Calculated properties

Formula; Symmetry; System; Method; Remark; Result
a 6-atom Bi cluster on bare cubic TaN(100), distorted; -; lowest form found, unreacted with the surface; DFT (PBEsol); "the same calculation in r2SCAN+rVV10 missed its lab check; a larger cell may hold a lower, longer shape; a soft, vacancy-free slab, unlike the real crystal"; "binding energy per atom against isolated adatoms (positive if bound) 0.33 eV; energy to detach one atom as an isolated adatom 0.47 eV; binding energy per atom against free atoms (positive if bound) 3.30 eV; energy to split into adsorbed clusters of 4 and 2 atoms 0.11 eV; energy to split into adsorbed clusters of 3 and 3 atoms -0.02 eV"
ZnF2(110) slab with one more ZnF2 unit; -; reaction Zn(CH3)* + F* → ZnF(CH3)(g) at the added Zn atom (originally bonded to 5 F), lateral cell area of 1.65 nm²; rev-vdW-DF2//r²SCAN+rVV10; not checked against measurements; desorption energy of the etch product 1.38 eV
4H-SiC; P63mc; Cl on C's site next to a vacancy of Si, 4H polytype, charge 0, spin 1/2, on the hexagonal site of C and the quasi-cubic site of Si, about C1 symmetry, nucleus: C with 4 Si at 1.87 to 1.90 Å, 2.93 Å from the atom with the most spin; HSE06 hybrid DFT; -; "principal ¹³C hyperfine value (smallest in size) 11.7 MHz; principal ¹³C hyperfine value (middle in size) 11.9 MHz; principal ¹³C hyperfine value (largest in size) 21.5 MHz; core-polarization part of the isotropic ¹³C hyperfine coupling -3.06 MHz"
gas-phase reaction Ga(iPr)3 → Ga(iPr)2 + iPr; -; -; PBE0-D3(BJ); not checked against measurements; "bond dissociation enthalpy at 298 K 255.2 kJ/mol; reaction entropy at 298 K and 1 bar 204 J/(mol K)"
NiZrSi; Pnma, #62; r²SCAN geometry, b < a < c setting; r²SCAN + spin-orbit coupling; -; ballistic conductance per area (across the (111) plane) 0.0863 ×10¹⁵ S/m²
Cu2Bi2YO4Se2; I4/mmm, #139; at the r2SCAN equilibrium geometry; r²SCAN + Boltzmann transport with a constant relaxation time; "this method missed its lab check on Hall coefficients for a constant mean free path; so anisotropic that a polycrystal's value can lie far from the mean; numerically unsure, as it hardly conducts in one direction"; "ordinary weak-field Hall coefficient at 295 K (negative if electron-like) (field along a) -7.26 ×10⁻¹⁰ m³/C; ordinary weak-field Hall coefficient at 295 K (negative if electron-like) (field along c) 9.45 ×10⁻¹⁰ m³/C; ordinary weak-field Hall coefficient at 295 K (negative if electron-like) (averaged over directions) -1.69 ×10⁻¹⁰ m³/C"
Ca3Ni4Ga4; I-43m; r2SCAN structure; LAK + Boltzmann transport with a constant mean free path; the same calculation in r2SCAN missed its lab check; "apparent carrier density from the size of the mean Hall coefficient at 295 K 1.90 ×10²² cm⁻³; Hall mobility at 295 K per nm of mean free path 1.46 cm²/(V s)"
gas-phase dissociation 1,2,4,5-C6H2F4 → C6HF4 (SMILES Fc1[c]c(F)c(F)cc1F) + H; -; parent molecule: 1,2,4,5-tetrafluorobenzene; r²SCAN-D4//ωB97X-D3(BJ); not checked against measurements; bond dissociation energy at 0 K 4.81 eV